PBEsol with a finer k-mesh on r²SCAN+rVV10 geometries run on (0001)-oriented wurtzite Al₀.₆₇Sc₀.₃₃N between shorted (110)-oriented molybdenum electrodes, 8 cation planes thick, ordered alloy with zigzag chains of the rarer cation, bcc Mo strained to fit the film, single domain, with Ga in place of all the outermost cations at its top interface, polarized toward the top interface (remark: the same calculation in HSE06 missed its lab check) finished: electron barrier (interface that the polarization points away from) = 0.72 eV, electron barrier (interface that the polarization points toward) = 1.70 eV, hole barrier (interface that the polarization points away from) = 2.13 eV, hole barrier (interface that the polarization points toward) = 1.15 eV
r²SCAN+rVV10 run on short-circuited LaNiO₃(001)/wurtzite GaN(0001)/LaNiO₃(001) capacitor with LaO-terminated electrodes, 8-cation-layer film, cubic perovskite LaNiO₃ coherently strained to the film, monodomain (remark: the same calculation in HSE06 missed its lab check; an electrode reconstructed; an interface reacted; in GaN, electron barriers came out too high and hole barriers too low) finished: electron barrier (interface that the polarization points away from) = 1.51 eV, electron barrier (interface that the polarization points toward) = 0.60 eV, hole barrier (interface that the polarization points away from) = 0.82 eV, hole barrier (interface that the polarization points toward) = 1.74 eV
PBEsol with a finer k-mesh on r²SCAN+rVV10 geometries run on short-circuited TiN(111)/Hf₀.₅Zr₀.₅O₂(001)/TiN(111) capacitor with a polar Pca2_1 film and N-terminated electrodes, 8 cation planes thick, ordered alloy, rock-salt TiN strained to fit the film, abrupt single-domain model, polarization counted from cubic fluorite, with 1/2 O added and 1/2 H added for each outermost cation at its top interface, polarized away from the top interface (remark: the same calculation in HSE06 missed its lab check; an electrode reconstructed) finished: electron barrier (interface that the polarization points away from) = 2.92 eV, electron barrier (interface that the polarization points toward) = 3.94 eV, hole barrier (interface that the polarization points away from) = 1.18 eV, hole barrier (interface that the polarization points toward) = 0.15 eV
PBEsol on r²SCAN+rVV10 geometries run on short-circuited TiN(111)/HfO₂(001)/TiN(111) capacitor with a polar Pca2_1 film and N-terminated electrodes, monodomain film of 8 cation layers, rocksalt TiN electrodes strained to the film lattice, sharp interfaces, P relative to cubic fluorite (remark: the same calculation in HSE06 missed its lab check; an electrode reconstructed) finished: electron barrier (interface that the polarization points away from) = 2.61 eV, electron barrier (interface that the polarization points toward) = 4.38 eV, hole barrier (interface that the polarization points away from) = 1.88 eV, hole barrier (interface that the polarization points toward) = 0.11 eV
PBEsol on r²SCAN+rVV10 geometries run on shorted parallel-plate capacitor made of (0001)-oriented WZ Al₀.₆₇Sc₀.₃₃N and (111)-oriented, titanium-terminated TiN electrodes, film 8 cation planes thick, ordered alloy, zigzag chains of the rarer cation, NaCl-structure TiN coherently strained to the film, abrupt single-domain model, Nb-substituted first metal plane of the top electrode, P away from the top interface (remark: the same calculation in HSE06 missed its lab check; the electrode is strained by up to 5.6%) finished: electron barrier (interface that the polarization points away from) = 0.54 eV, electron barrier (interface that the polarization points toward) = 1.48 eV, hole barrier (interface that the polarization points away from) = 2.37 eV, hole barrier (interface that the polarization points toward) = 1.42 eV
r²SCAN+rVV10 run on t-phase (P42/nmc) ZrO₂(100) capacitor with shorted top and bottom Pt(110) electrodes, 8 cation monolayers, lattice of the polar phase, pc indices, fourfold axis in the plane, pointing along the polar phase's long axis, fcc Pt pseudomorphically strained to the film, abrupt interfaces, one domain (remark: the same calculation in HSE06 missed its lab check; the electrode is strained by up to 5.3%; an electrode reconstructed) finished: electron barrier (mean of both interfaces) = 1.92 eV, hole barrier (mean of both interfaces) = 2.67 eV
PBEsol on r²SCAN+rVV10 geometries run on (0001)-oriented wurtzite Ga₀.₆₇Sc₀.₃₃N between shorted (111)-oriented copper electrodes, MFM stack with abrupt interfaces, single-domain FE of 8 cation layers, lower-fraction cation in ordered zigzag chains, FCC copper strained to the FE lattice (remark: the same calculation in HSE06 missed its lab check) finished: electron barrier (interface that the polarization points away from) = 1.55 eV, electron barrier (interface that the polarization points toward) = 1.56 eV, hole barrier (interface that the polarization points away from) = 1.49 eV, hole barrier (interface that the polarization points toward) = 1.48 eV
r²SCAN+rVV10 run on a shorted capacitor of polar (Pca21) ZrO2 (111) between Ru(0001) electrodes, 6 cation planes thick, hcp Ru strained to fit the film, abrupt single-domain model, polarization counted from cubic fluorite, with 1 O added for each outermost cation at its top interface, polarized toward the top interface (remark: the same calculation in HSE06 missed its lab check) finished: electron barrier (interface that the polarization points away from) = 1.63 eV, electron barrier (interface that the polarization points toward) = 2.15 eV, hole barrier (interface that the polarization points away from) = 2.75 eV, hole barrier (interface that the polarization points toward) = 2.23 eV
PBEsol on r²SCAN+rVV10 geometries run on a shorted capacitor of polar (Pca21) Hf0.5Zr0.5O2 (001) between V(111) electrodes, 8 cation planes thick, ordered alloy, bcc V strained to fit the film, abrupt single-domain model, polarization counted from cubic fluorite (remark: the same calculation in HSE06 missed its lab check; an electrode reconstructed) finished: electron barrier (interface that the polarization points away from) = 0.87 eV, electron barrier (interface that the polarization points toward) = 1.07 eV, hole barrier (interface that the polarization points away from) = 3.17 eV, hole barrier (interface that the polarization points toward) = 2.96 eV